DFT results

formula; symmetry; system; functional; remark; result
2H-MoS2; -; silicon substitutional on molybdenum (Si_Mo); r2SCAN+rVV10; -; "Bader charge of the Si atom in charge state -1 2.30 e; Bader charge of the Si atom in charge state -2 2.33 e"
polar o-phase (Pca21) Hf0.5Zr0.5O2 (101) film with 8 layers of metal ions and vacuum on both sides; -; polar axis c, Hf and Zr in alternate planes, 1×2 cell, with 1 × (OH⁻ added on the positive face and H⁺ added on the negative face) per 74 Å² cell; one-shot HSE06 on r2SCAN+rVV10 orbitals and geometries; "not checked against measurements; sensitive to the arrangement of H"; IE shift vs. bare film (from bulk E_v, avg. of both faces) -0.13 eV
gas-phase dissociative electron attachment e⁻ + nBuSH → CH2CH2SH + C2H5⁻; -; parent molecule: 1-butanethiol; CCSD(T)//ωB97X-D3(BJ); not checked against measurements; thermochemical threshold at 0 K 3.93 eV
O_i near the a-HfO2/a-SiO2 interface; -; 0.3 Å into the amorphous HfO2 from interface 2, bonded to 2 O at charge +2, bonded to 1 Hf + 1 Si at charge -2, Fermi level at the VBM of amorphous HfO2, against O2 molecules; hybrid DFT (HSE06); "one site in one model; not converged with the cell's size; not checked against measurements"; formation energy of the defect with charge q = +2 0.11 eV
hydroxylated α-Al2O3(0001), with 15.3 bridging OH per nm²; -; "Cl atom (bonded to Ge; accepting 2 H bonds from O; one of 2 alike) of intact adsorbed GeCl2, coverage 0.73 per nm²"; r2SCAN ΔSCF on r2SCAN+rVV10 geometries; not checked against measurements; "ΔE_B(Cl 2p3/2) relative to Ge-bonded Cl in GeCl2 gas -2.87 eV; ΔBE_initial(Cl 2p3/2) vs. Cl bonded to Ge in GeCl2(g) -1.86 eV; final-state effect on the Cl 2p3/2 core-electron binding energy shift from Cl bonded to Ge in gaseous GeCl2 -1.01 eV"
amorphous SiO2 with 4.1 OH per nm²; -; "O atom (in ClHHfO; bonded to H and Hf) of the adsorbed product of the step (O)2HfCl2* + H2O → (O)2HfCl(OH)* + HCl (earlier: HfCl4 binds at O-H and loses Cl as HCl, then the grafted group loses Cl as HCl to another O-H), coverage 0.69 per nm²"; r2SCAN ΔSCF on r2SCAN+rVV10 geometries; "its lab check passed, but had no case like this; one small patch, and a learned potential made the glass; the surface is metastable, as it has a lower form; the product may have lower forms"; "O 1s binding energy (referenced to the vacuum level of the adsorbate-free surface, calibrated to one measured line) 537.92 eV; O 1s BE shift from the substrate signal -0.28 eV; O 1s core-level shift excluding final-state screening, relative to the same line of the substrate -0.36 eV; final-state contribution to the O 1s core-level shift relative to the substrate peak 0.08 eV"
amorphous oxide of In and Ga in the atomic ratio 3:1; -; "O atom (bonded to 3 In and 1 Ga; 2.93 Å from the defect) at an O vacancy (charge 0; the missing O was bonded to 1 In and 2 Ga; nearest metals Ga at 1.6 Å, Ga at 1.9 Å, In at 2.0 Å, Ga at 3.2 Å and In at 3.2 Å)"; DFT (r2SCAN); "such values missed their lab check; a learned potential made the glass"; "¹⁷O quadrupolar coupling constant C_Q -2.59 MHz; electric field gradient asymmetry parameter 0.22"
amorphous oxide with a metal composition of In:Ga:Zn = 1:3:6; -; "O atom (bonded to 1 Ga and 3 Zn; 3.77 Å from the defect) at an O vacancy holding two H (charge +2; as one H on metal and a hydroxyl; the missing O was bonded to 1 Ga and 3 Zn; nearest metals Ga at 1.7 Å, Zn at 2.0 Å, Zn at 2.1 Å, Zn at 2.4 Å and Ga at 3.3 Å)"; DFT (r2SCAN); "such values missed their lab check; a learned potential made the glass; includes a lasting rearrangement of the glass"; "¹⁷O quadrupolar coupling constant C_Q 4.29 MHz; electric field gradient asymmetry parameter 0.51"
reaction Ti(CH3C(CH3)O)* → Ti* + CH3C(CH3)O* on Si-terminated C49-TiSi2(021) (axes a < c < b); -; -; RPBE//rev-vdW-DF2; the saddle has no imaginary mode on a rigid slab; barrier height from the adsorbed reactant to the transition state 1.30 eV
interstitially incorporated Cu in amorphous SnO2; -; charge +2, mean over cells' lowest sites; DFT (r2SCAN); "this method missed its lab check; a learned potential made the glass"; nearest-neighbour distance from Cu 1.92 Å
MgO; Fm-3m; N on O's site next to a vacancy of Mg, in its lowest form at each charge; hybrid DFT (HSE06); not checked against measurements; "(+/-) charge transition level above the VBM 2.01 eV; pressure coefficient of ε(+1/-1) − E_V -9 meV/GPa; rate of change with pressure of E_C − E_T for the (+1/-1) level 73 meV/GPa"
amorphous WO3 with 4.1 OH per nm² (a model of tungsten's native oxide); -; reaction O-H* + Hf(MeCp)2Me(OMe) → O-Hf(MeCp)2(OMe)* + CH4 (Hf(MeCp)2Me(OMe) = methoxo(methyl)bis(methylcyclopentadienyl)hafnium), 1.46 nm² cell; HSE06-D3(BJ)//r2SCAN+rVV10; "r2SCAN+rVV10 missed its lab check on barriers; an approximate top, which may be no true saddle; one patch of a glass that a learned potential made"; "reaction barrier from the adsorbed state 0.52 eV; E_TS − E(separated reactants) -0.96 eV"
CuCl2(001); -; reaction Cu* + Cl* + HI(g) → CuI* + HCl(g) at a top Cu atom (originally bonded to 4 Cl), 1.67 nm² cell; r2SCAN+rVV10; "not checked against measurements; a lower magnetic state may exist"; reaction energy of ligand uptake -0.19 eV
monoclinic HfO2; -; carbon interstitial (C_i), net spin 1 μB at charge -1 and 0 μB at charge -2, in a metastable form at charge -1; HISS; "one charge is never the lowest (negative U); such values missed their lab check"; "vertical luminescence energy for conduction-band electron capture, initial defect charge -1 1.28 eV; vertical defect-to-conduction-band transition energy, initial charge -2 3.75 eV"
the gas-phase dissociation RuHCl3 → RuCl3 + H; -; -; B2GP-PLYP-D3(BJ)//ωB97X-D3(BJ); "not checked against measurements; a ground state's spin is unsure"; BDE(0 K) 2.42 eV
Al(CH3)Cl2 on Al/Sc-terminated Al3Sc(111); -; -; detailed balance with unit sticking on r2SCAN+rVV10//rev-vdW-DF2; the same calculation in rev-vdW-DF2 missed its lab check on binding energies; "common logarithm of the desorption rate coefficient k_des in s⁻¹ at 200 °C -1.3; common logarithm of the desorption rate coefficient k_des in s⁻¹ at 300 °C 1.7; common logarithm of the desorption rate coefficient k_des in s⁻¹ at 400 °C 3.9"
surface dissociation step CHOH* + * → HCO* + H* on Ni/Si-terminated NiSi(111); -; -; rev-vdW-DF2; -; "O-H bond length in the transition state (breaking bond) 1.28 Å; magnitude of the TS imaginary frequency with the slab atoms held fixed 1247 1/cm; Bader charge on the adsorbate in the transition state (net) -1.64 e; zero-point energy correction to the forward activation energy -0.17 eV"
aqueous cleavage of the B-O bond of B(OH)2-OSi(OH)3 (a cluster model of borosilicate glass) by water (helped by H2PO4⁻); -; 3 further explicit waters, etchant at 1 mol/L, associative path; r2SCAN-D4/SMD//B3LYP-D4; "this method missed its lab check; the change with temperature is unreliable"; "log10 of the pseudo-first-order Eyring rate constant per bond in s⁻¹ at 80 °C and 1 mol/L etchant 8.3; log10 of the pseudo-first-order Eyring rate constant per bond in s⁻¹ at 160 °C and 1 mol/L etchant 7.2"
clean (100) surface of TiN; -; "tricarbonyl(trimethylenemethane)ruthenium adsorbed on a full inhibitor layer of acetylacetone (enol) (bound by Hacac → C5H7O2* + ½ H2; 3.4 per nm²), 1.78 nm² cell"; transition-state theory on optB88-vdW//r2SCAN+rVV10; "not checked against measurements; its electronic state is in doubt; with estimated vibrations"; "log10 of the first-order rate constant for molecular desorption in s⁻¹ at 150 °C 11.9; log10 of the first-order rate constant for molecular desorption in s⁻¹ at 250 °C 13.0"
lanthanum- and scandium-doped HfO2 in the nonpolar Pbcn o-phase (6.25% and 6.25% of cation sites, respectively) with a compensating oxygen deficiency of 3.12% of the O sites; -; stress-free, one quasi-random Hf28La2Sc2O62 cell; DFT-PBEsol; not checked against measurements; "smallest of the three pseudocubic lattice parameters 4.951 Å; b_pc (a_pc ≤ b_pc ≤ c_pc) 5.214 Å; longest edge of the pseudocubic cell 5.662 Å"
amorphous oxide with a metal composition of In:Ga:Zn = 1:2:1; -; O atom (neighbours In at 2.07 Å (which has 6 O), In at 2.09 Å (6 O), In at 2.12 Å (5 O)), defect-free, quenched sample 1, 1 eV broadening, energy scale calibrated to ZnO's measured peak; r2SCAN with half a core hole; "such values missed their lab check; a learned potential made the glass"; "X-ray absorption onset E_onset at the O K edge (0.25 Mb criterion) 531.47 eV; centroid energy of the O K-edge absorption spectrum between 528 and 548 eV 538.47 eV; 1st peak energy in O K-XANES (of 3 peaks) 533.7 eV; energy position of oxygen K-edge XANES peak 2 of 3 537.3 eV; position of the 3rd of 3 oxygen K-edge X-ray absorption peaks 546.9 eV"
Pt (111), bare; -; "reaction Ru(tmm)(CO)3 → Ru(tmm)(CO)2* + CO* (Ru(tmm)(CO)3 = tricarbonyl(trimethylenemethane)ruthenium) at a full inhibitor layer of acetylacetone (enol) (bound by Hacac → C5H7O2* + ½ H2; 2.4 per nm²), less one molecule per cell,, 1.67 nm² cell"; r2SCAN+rVV10; -; "atoms-in-molecules (AIM) charge of the reacting Ru atom at the transition state 0.68 e; atoms-in-molecules (AIM) charge of the reacting C atom at the transition state 1.01 e"
beta-Si3N4; -; iridium interstitial (Ir_i), net spin 1 μB at charge +2 and 2 μB at charge +1; HISS; such values missed their lab check; "relaxation energy in charge state +2, from the equilibrium geometry of charge state +1 1.19 eV; Huang–Rhys factor for lattice relaxation after the charge-state change +1 → +2, evaluated in charge state +2 20; effective phonon energy at charge +2, +2/+1 configuration coordinate 54 meV; relaxation energy in charge state +1, from the equilibrium geometry of charge state +2 1.21 eV; Huang–Rhys factor for lattice relaxation after the charge-state change +2 → +1, evaluated in charge state +1 23; effective phonon energy at charge +1, +2/+1 configuration coordinate 46 meV"
a-InGaZnO4 model prepared by cooling at 3 K/ps; -; "O atom (bonded to 2 In and 1 Ga; 3.86 Å from the defect) at interstitial H (charge -1; as a hydroxyl; nearest metals Ga at 2.4 Å, Zn at 2.6 Å, Ga at 2.6 Å, In at 2.7 Å and In at 2.9 Å)"; HSE06 on r2SCAN geometries; "such values missed their lab check; a learned potential made the glass; metals trap two of the electrons, and in HSE06 such forms are almost never as stable as charge +1; includes a lasting rearrangement of the glass"; ¹⁷O quadrupolar coupling constant C_Q 5.52 MHz
bare (110)-oriented tungsten surface; -; "Al atom (in CH3Al; bonded to C, and to 4 W of the surface) of reacted AlMe3 (split into CH3Al (on W) and 2 × CH3 (on W)), coverage 0.88 per nm²"; RPBE ΔSCF on r2SCAN+rVV10 geometries; "its lab check passed, but had no case like this; its calibration, in a metal, may not carry over; other products may be lower"; binding energy E_b of the aluminum 2p3/2 level with respect to the Fermi energy after calibration to one experimental line 71.94 eV
the gas-phase reaction Ru(cymene)(chd) → Ru(cymene) + chd; -; chd: 1,3-cyclohexadiene, cymene: p-cymene; a collision-limit estimate on PBE0-D3(BJ) with Lindemann falloff; "not checked against measurements; the products need a change of spin"; log10 of an upper bound on the rate constant in s⁻¹ at 300 °C, in 100 Pa of N2 -10.7
isolated Sr⁰–Te⁰ atom pair; -; lowest electronic state found, positive if the Te end is positive; scalar-relativistic r2SCAN; -; "μ(R = 2.2 Å) -7.34 D; μ(R = 2.4 Å) -9.02 D; μ(R = 2.6 Å) -10.3 D"
the gas-phase dissociative ionization e⁻ + SiF(NMe2) → Si(NMe2)⁺ + F + 2 e⁻; -; -; r2SCAN-D4//ωB97X-D3(BJ); not checked against measurements; thermochemical threshold at 0 K 12.80 eV
bilayer of α-In2Se3 (fourfold side up) on α-In2Se3 (fourfold side down) in AbBcA CaBbC stacking; -; sites lettered from the bottom, anions in capitals; DFT (LDA); not checked against measurements; "energy relative to AbBcA BcAaB stacking 22.66 meV per unit cell; interlayer spacing d (between the facing atomic planes) 2.883 Å; rigid-layer shear (C) mode frequency 11.8 1/cm; wavenumber of the rigid-layer breathing mode 23.9 1/cm"
isolated N⁰–I⁰ atom pair; -; lowest electronic state found, head-on collision, by centre-of-mass energy; scalar-relativistic CCSD(T); not checked against measurements; "apsis of the collision at 1 eV 1.576 Å; apsis of the collision at 3 eV 1.499 Å; apsis of the collision at 10 eV 1.351 Å; apsis of the collision at 30 eV 1.167 Å; apsis of the collision at 100 eV 0.923 Å; apsis of the collision at 300 eV 0.677 Å"
Ge dangling bond back-bonded to three Ge atoms near the Al2O3/Ge(001) interface; -; 0.7 Å into the Ge from interface 1, the upper (001) face of Ge against Al2O3, total charge 0, reaction: Ge• + H2O → Ge-OH + H; hybrid DFT (HSE06); "one path at one site in one model; the released atom ends up bonded, not free; not checked against measurements"; reverse barrier 0.80 eV
dissociative electron ionisation of an isolated Zn(GeH3)Cl molecule into Zn(GeH3)⁺, atomic chlorine and 2 outgoing electrons; -; -; ωB97M-V//ωB97X-D3(BJ); not checked against measurements; thermochemical threshold at 0 K 11.37 eV